When an isolated sheet of gallium(II) sulfide is calculated with PBEsol, the E_vac − E_CBM is 3.86 eV. When a sheet of Al2SeS is calculated with PBEsol, the E_vac − E_CBM is 4.04 eV. We ran LDA+SOC on an isolated sheet of MoWTe4 (biaxial in-plane strain ε = +1.2%) and found that its E_vac − E_CBM is 4.15 eV. When an isolated sheet of MoWSe4 is calculated with LAK, the E_vac − E_CBM is 3.63 eV. When an isolated sheet of GST124 is calculated with HSE03 (remark: doubtful), the E_vac − E_CBM is 4.04 eV. When an isolated sheet of SnHfS4 is calculated with PBEsol, the E_vac − E_CBM is 6.26 eV. We ran LDA on an isolated sheet of germanium(II) oxide and found that its E_vac − E_CBM is 3.14 eV. We ran r²SCAN on an isolated sheet of TiHf2Se6 and found that its E_vac − E_CBM is 5.23 eV. We ran PBE on an isolated sheet of tungsten disulphide (uniaxial strain of +1.6% in the sheet plane, transverse to the shortest primitive vector) and found that its E_vac − E_CBM is 3.98 eV. When a sheet of InSbS3 (on the lattice of BiSbS3) is calculated with PBE (remark: doubtful), the E_vac − E_CBM is 5.43 eV. We ran WC on an isolated sheet of GeSc2Te4 (uniaxially strained by +0.8% along a shortest lattice vector) and found that its E_vac − E_CBM is 4.56 eV. When an isolated sheet of chromium(III) iodide (biaxial in-plane strain ε = +3%) is calculated with PBE, the E_vac − E_CBM is 4.27 eV.